Computed values

| crystal | method | remark | charge-state transition level (0/+) referenced to the VBM [eV] | charge-state transition level (0/+) under the CBM [eV] | absolute (+1/0) transition level (vacuum level = 0) [eV] |
|---|---|---|---|---|---|
| In adatom on freestanding monolayer 1T-HfSe₂ | HSE06 hybrid DFT | a shallow level, mostly set by the cell's size; depends on the cell's size; such values missed their lab check | 1.12 | 0.24 | -5.02 |